DFT results

At the PBEsol level, a N-on-O substitution in La3SeO3 (space group #148) (4.17% N doping) shows a net spin moment of the cell of 1 μB and a largest spin moment on one atom of 0.009 μB. According to revPBE0, Sn2GeSi3N8 (space group #9) has an energy of mixing from Ge3Si3N8 and Sn3Si3N8 in the Cc structure of -25.67 meV/atom. According to r2SCAN-L, a (111)-oriented Na2PdH6 surface (space group #225) (12.5 Å thick film) has an ionization energy of 5.8 eV. At the optPBE-vdW level, Co4GaSe8 (space group #119) shows a density of states within about 0.4 eV of the Fermi level of 0.607 states/eV per atom. According to r2SCAN, Zn4CdIn3Ga4 (space group #107) has a density of states within about 0.4 eV of the Fermi level of 0.369 states/eV per atom. According to HSE06, a (001)-oriented Ca4Mg surface (space group #114) (11.5 Å thick film) has a density of states within about 0.2 eV of the Fermi level of 0.834 states/eV per atom. At the r2SCAN level, a Cd-on-Al substitution in Nb5Al (space group #12) (1 of 4 replaced) shows a substitution energy of 1.2 eV. At the r2SCAN level, a Mo-on-Cr substitution in CrAl3 (space group #139) (1 of 8 replaced) shows a density of states within about 0.4 eV of the Fermi level of 0.288 states/eV per atom, a spin polarisation near the Fermi level of -11.37 %, a net spin moment of the cell of 1.1 μB and a largest spin moment on one atom of 2.969 μB. According to r2SCAN+rVV10, the neutral Al vacancy (next to 9 Al and 3 Cu) in Cu2Al5 (space group #166) (in the aluminum-rich limit, using a cell of 49 atoms) has a formation energy of 1.0 eV. At the HSE06 level, a (110)-oriented film of RuCo2Al (~8 Å thick, outermost Al replaced by Ga) shows a calculated band gap of 0.0 eV. At the HSE06 level, a (100)-oriented Pb2Sn2SeTe3 surface (space group #12) (7.3 Å thick film) (remark: doubtful) shows a work function of 4.8 eV. According to MACE-MPA-0 (machine-learned potential), Mg2Co2Si (space group #127) has a volume of 14 Å³/atom. At the r2SCAN level, Ca2Pd2Ag (space group Immm) shows a lattice constant a of 4.475 Å, a lattice constant b of 5.786 Å, a lattice constant c of 8.421 Å, a density of 6.106 g/cm³, a mean distance to the nearest neighbour of 2.794 Å and a shortest distance between two atoms of 2.671 Å. At the BEEF-vdW level, the (0001) surface of MgNi2Cu3 (space group R-3m) (18.8 Å film) (remark: doubtful) shows a density of states within about 0.2 eV of the Fermi level of 0.684 states/eV per atom. At the mBEEF level, a neutral Pd vacancy in MgPd2Cu (space group P4/mmm) (32-atom cell, from the pure elements) (remark: doubtful: it includes the strain energy of another functional's geometry) shows a formation energy of 1.5 eV. According to LDA, a (100)-oriented CdHg4S2Se3 surface (space group #119) (4.3 Å thick film) (remark: doubtful: it includes the strain energy of another functional's geometry) has a surface energy of 0.4 J/m2. At the r2SCAN level, Zr4AlC3 (space group #194) shows a density of states within about 0.4 eV of the Fermi level of 0.234 states/eV per atom. According to PBEsol, the neutral Pd vacancy (next to 11 Au and 1 Pd) in Pd3Au8 (space group #12) (in the gold-rich limit, using a cell of 33 atoms) has a formation energy of 0.7 eV. At the N12 level, a Bi-on-Se substitution (next to 3 Ga) in a sheet of GaAlSe2 (5.56% Bi doping) (remark: doubtful) shows a work function of 4.7 eV. At the MS-B86bl level, the neutral Sn vacancy (site 1 of 2) in AuSn2Sb (space group #160) (28-atom simulation cell, with respect to the elemental phases) (remark: doubtful: it includes the strain energy of another functional's geometry) shows a formation energy of 0.3 eV. According to PBEsol, S substituting for As in CuAsTe3 (space group P21) (1 in 8) has a substitution energy of 0.4 eV. According to PBEsol, Al2SiSe (space group I-42d) has a formation energy of -0.3 eV/atom. According to HISS, a F-on-O substitution (site 5 of 6) in K2Cu3Se4O12 (space group #2) (1 of 24 replaced) (remark: doubtful) has a calculated widest gap near the Fermi level of 1.278 eV. According to SOGGA, a W-on-vanadium substitution (site 4 of 4) in V15Rh (space group #221) (1 of 30 replaced) (remark: doubtful: it includes the strain energy of another functional's geometry) has a substitution energy of 0.0 eV. According to BEEF-vdW, a (010)-oriented In3Al2P4As surface (space group #44) (8.1 Å thick film) has an electron affinity of 4.3 eV. At the PBEsol level, a (001)-oriented antiferroelectric KCN surface (15.8 Å thick film) shows a calculated band gap of 4.5 eV. At the PBEsol level, a (010)-oriented Ag3Cd2BiO6 surface (space group #12) (10.1 Å thick film) shows a density of states within about 0.2 eV of the Fermi level of 0.232 states/eV per atom. At the HSE06 level, an Au-on-Sn substitution in Ti5Sn3 (space group #193) (1 of 12 replaced) shows a density of states within about 0.4 eV of the Fermi level of 0.495 states/eV per atom. At the rev-vdW-DF2 level, Zr2SSe3 (space group #31) shows a formation energy of -1.4 eV/atom. At the r2SCAN level, an I-on-Te substitution (3-fold site) in RuFeTe4 (space group #10) (1 of 16 replaced) shows a lattice constant a of 5.356 Å, a lattice constant b of 3.963 Å, a lattice constant c of 6.353 Å, a mean distance from the doped site to its 3 nearest neighbours of 2.639 Å and a change in volume per atom of 1.248 %. At the PBEsol level, a Zn-on-Ga substitution in a sheet of BiSb2GaSe6 (1 of 4 replaced) shows a substitution energy of 0.2 eV. According to PBEsol, a N-on-O substitution (site 4 of 4) in Na4CoO4 (space group #2) (1 of 16 replaced) (remark: not the ground state; doubtful: two programs disagree under PBEsol) has a net spin moment of the cell of 19 μB.